Simulation summary

[r2SCAN] orthorhombic Zr2BaF11 (010) surface (Ibam), outermost layer half a layer of BaF, subsurface 2 F: outer atoms move out from slab middle (F) = -0.17 Å, outer atoms move out from slab middle (Ba) = -0.41 Å
[r2SCAN] BaZrO3 (Imma), (001) surface, ending in half a plane of O over BaZrO: outer atoms move out from slab middle (O) = -0.42 Å
[r2SCAN] Ba2InSn (P21/m), (10-1) surface, ending in 2 Ba over InSn: outer atoms move out from slab middle (Ba) = -0.03 Å
[r2SCAN+rVV10] monoclinic IrF5 (510) surface (C2/c), outermost layer F, subsurface half a layer of F, half a layer of F, F, 2 Ir and 4 F: outer atoms move out from slab middle (F) = 0.01 Å
[r2SCAN] cubic Ga2Ti6C (110) surface (Fm-3m), outermost layer half a layer of Ti, subsurface Ti2Ga2C: outer atoms move out from slab middle (Ti) = -0.17 Å
[r2SCAN] ZnF2 (Pbcn), (011) surface, ending in F over Zn: outer atoms move out from slab middle (F) = -0.01 Å
[r2SCAN+rVV10] gray antimony (Sb), (10-11)-oriented surface, outermost layer Sb, subsurface Sb: outer atoms move out from slab middle (Sb) = 0.06 Å
[r2SCAN+rVV10] rhombohedral CdNa4P2 (0001) surface (R-3m), outermost layer Na, subsurface P: outer atoms move out from slab middle (Na) = -0.14 Å
[r2SCAN] orthorhombic Cr2VC2 (130) surface (Cmcm), outermost layer V, subsurface C: outer atoms move out from slab middle (V) = -0.14 Å
[r2SCAN+rVV10] δ-GeS2 (112) surface, outermost layer 0.5 S (out of 5 S), subsurface Ge, 4.5 S (out of 5 S) and 3 S: outer atoms move out from slab middle (S) = 0.03 Å
[r2SCAN] tetragonal Co4TbB4 (100) surface (P4_2/nmc), outermost layer B, subsurface half a layer of Co and TbCo2B2: outer atoms move out from slab middle (B) = -0.39 Å
[r2SCAN] Lu2TiO5 (Pnma), (001) surface, ending in LuO over O: outer atoms move out from slab middle (Lu) = -0.12 Å, outer atoms move out from slab middle (O) = 0.08 Å
[r2SCAN] Nb6RuPd (Pm-3), (111) surface, ending in half a plane of Pd over 3 Nb: outer atoms move out from slab middle (Pd) = -0.30 Å
[r2SCAN+U+rVV10] triclinic CoSb2S2O4F12 (001) surface (P-1), outermost layer F, subsurface F and O: outer atoms move out from slab middle (F) = 0.02 Å
[r2SCAN] rhombohedral Pd4Zr3 (10-11) surface (R-3), outermost layer half a layer of Pd, subsurface Pd and Zr: outer atoms move out from slab middle (Pd) = -0.38 Å
[r2SCAN] YGe3 (Cmcm), (110) surface, ending in Y over Ge: outer atoms move out from slab middle (Y) = -0.22 Å